Calculated properties

r²SCAN predicts that Hf3Co6B3Si2Ge [Fmm2] has a density of 9.968 g/cm³, a mean distance to the nearest neighbour of 2.207 Å, a lattice constant a of 5.079 Å, a lattice constant b of 15.24 Å, a lattice constant c of 9.040 Å and a mean distance from Si to its 5 nearest neighbours of 2.208 Å.
GGA-PBEsol predicts that tetragonal In6KCs3 [I-4m2] has a density of 4.904 g/cm³, a mean distance to the nearest neighbour of 3.212 Å, a lattice constant a of 6.862 Å, a lattice constant c of 16.20 Å, a mean distance from Cs to its 12 nearest neighbours of 4.072 Å and a mean distance from K to its 12 nearest neighbours of 4.022 Å.